DFT results

rhombohedral MgHgZn₂S₄ (#160), +2.4% equibiaxial strain in (0001) by HSE06 hybrid DFT => strain perpendicular to the (0001) plane -1.677 %
trigonal SrPtTeO₆ (#149), -4.5% equibiaxial strain in (0001) by r2SCAN meta-GGA => strain perpendicular to the (0001) plane 5.002 %
rhombohedral ordered SnSe₀.₅S₁.₅ (#166), -2.4% equibiaxial strain in (0001) by r2SCAN meta-GGA => strain perpendicular to the (0001) plane 1.015 %
Cu5Ge (R32), +1.6% biaxial strain in the (0001) plane by r2SCAN meta-GGA => strain perpendicular to the (0001) plane -1.221 %
rhombohedral CoPdNi₂ (#160), +2.4% equibiaxial strain in (0001) by r2SCAN meta-GGA => strain perpendicular to the (0001) plane -1.813 %
rhombohedral CsInBr₂ (#166), +1.5% equibiaxial strain in (0001) by r2SCAN meta-GGA => strain perpendicular to the (0001) plane -2.388 %
Ba5Ta4O15 (P-3m1), +1% biaxial strain in the (0001) plane by r2SCAN meta-GGA => strain perpendicular to the (0001) plane -0.730 %
trigonal Ga₂B₄As₃Sb₃ (#156), +2% equibiaxial strain in (0001) by r2SCAN meta-GGA => strain perpendicular to the (0001) plane -0.604 %